DFT results

- niobium-doped cubic SrTiO3 (space group Pm-3m), 6.25% Ti-site substitution, 1.0×10²¹ cm⁻³, periodic charge-neutral doping, pristine r2SCAN lattice constants, SOC not included: HSE06 on r2SCAN geometries (remark: this method missed its lab check; forms that distort the whole host were lower) calculated electron-induced band gap change in the pristine host (jellium model, equal carrier density) 0.056 eV, conductivity effective mass of the undoped host with an equal electron concentration in jellium 0.682 mₑ, unscreened ħω_p (undoped host, same electron count, jellium background) 1.46 eV
- BAs (F-43m) with Si on 6.25% of the As sites (2.3×10²¹ cm⁻³), periodic array of neutral dopants, at the undoped r2SCAN lattice, no spin-orbit coupling: TASK on r2SCAN geometries (remark: the same calculation in HSE06 missed its lab check) calculated change in E_g on adding as many holes to the undoped host in jellium 0.039 eV, hole optical effective mass (undoped host, same hole concentration, jellium background) 0.343 mₑ, unscreened plasma energy of the pristine host with as many holes and a uniform compensating background charge 3.03 eV
- Si3Ge (P-4m2) with Be on 2.08% of the Si sites (7.5×10²⁰ cm⁻³), ordered alloy, periodic array of neutral dopants, site beside 2 Si and 2 Ge, at the undoped r2SCAN lattice, site symmetry mm2, no spin-orbit coupling: r²SCAN (remark: the same calculation in HSE06 missed its lab check; another form is close in energy, and other methods may prefer it) calculated change in E_g on adding as many holes to the undoped host in jellium 0.031 eV, hole optical effective mass (undoped host, same hole concentration, jellium background) 0.376 mₑ, unscreened plasma energy of the pristine host with as many holes and a uniform compensating background charge 2.35 eV
- zinc-doped SiGe (F-43m) with a dopant concentration of 7.3×10²⁰ atoms/cm³ (3.12% of the silicon replaced), atomically ordered alloy, neutral dopants on a regular lattice, r2SCAN cell of the dopant-free crystal, SOC off: r²SCAN (remark: the same calculation in HSE06 missed its lab check) calculated change in E_g on adding as many holes to the undoped host in jellium 0.032 eV, hole optical effective mass (undoped host, same hole concentration, jellium background) 0.349 mₑ, unscreened plasma energy of the pristine host with as many holes and a uniform compensating background charge 2.41 eV